rev-vdW-DF2 predicts that the reaction Sc(N(CH3)2)3* → Sc(CH3NCH2)(N(CH3)2)2* + H* on Al/Sc-terminated Al3Sc(111) precovered with 3.4 CH3CH(CH2)CH3 per nm² (2.03 nm² surface supercell) has a transition-state C–H bond length for the bond being broken of 1.79 Å, a TS imaginary mode frequency with a frozen slab (absolute value) of 633 cm-1, a net atomic Bader charges summed over the adsorbate in the transition state of -0.59 e and a ZPE difference between transition state and initial state of -0.11 eV.
harmonic transition-state theory on optB88-vdW//rev-vdW-DF2 gives HCHO* decomposition to HCO* and H* on the (0001) face of ruthenium carrying 2.5 acetylacetonate groups per square nanometer (1.59 nm² cell, acac: acetylacetonate) (remark: the same calculation in rev-vdW-DF2 missed its lab check on clean surfaces' barriers) a log10 of the forward rate constant in s⁻¹ at 200 °C of 9.3, a log10 of the forward rate constant in s⁻¹ at 300 °C of 10.1 and a log10 of the forward rate constant in s⁻¹ at 400 °C of 10.6.